First-principles data

With TPSS, we obtain for orthorhombic AuSn2 [Pnnm, No. 58] (+4.5% biaxial strain in the (010) plane, other dimensions held) a density of states N(E) averaged over approximately E_F ± 0.2 eV of 0.491 states/eV per atom.

Calculations on tetragonal Co3Zn [P4/mmm, No. 123] with DFT-LDA yield a density of states N(E) averaged over approximately E_F ± 0.2 eV of 1.246 states/eV per atom, a Fermi-surface average of v_F of 2.453 10⁵ m/s, a degree of spin polarisation around E_F of -65.02 % and a highest spin magnetic moment among all atomic sites of 1.607 Bohr magnetons.

With r2SCAN meta-GGA, we obtain for La3AsS2 [Immm] a density of states N(E) averaged over approximately E_F ± 0.2 eV of 0.444 states/eV per atom.

Calculations on tetragonal Ba3Li2Zn [P4/mmm, No. 123] with HSE06 hybrid DFT yield a density of states N(E) averaged over approximately E_F ± 0.2 eV of 1.059 states/eV per atom, a Voigt–Reuss–Hill shear modulus of 8.40 GPa, a Young's modulus (Voigt–Reuss–Hill average) of 20.51 GPa, a second-order elastic constant C11 of 22.95 GPa, a second-order elastic constant C12 of 7.69 GPa and a second-order elastic constant C13 of 7.95 GPa.

With HSE12s, we obtain for MgLaCu2 [Fm-3m] (+3.6% biaxial strain in the (111) plane) a density of states N(E) averaged over approximately E_F ± 0.2 eV of 0.740 states/eV per atom, a Fermi-surface average of v_F of 4.139 10⁵ m/s and a ⟨σ_∥⟩ (tension positive) of 2.214 GPa.

With DFT-LDA, we obtain for orthorhombic TaNb2W2Ti [Cmmm, No. 65] a density of states N(E) averaged over approximately E_F ± 0.2 eV of 1.157 states/eV per atom.

Calculations on tetragonal CaY2Pt3 [P4/mmm, No. 123] with SCAN yield a density of states N(E) averaged over approximately E_F ± 0.2 eV of 0.451 states/eV per atom.

Calculations on tetragonal TiNi6In [P4/mmm, No. 123] with r2SCAN meta-GGA yield a density of states N(E) averaged over approximately E_F ± 0.2 eV of 0.803 states/eV per atom.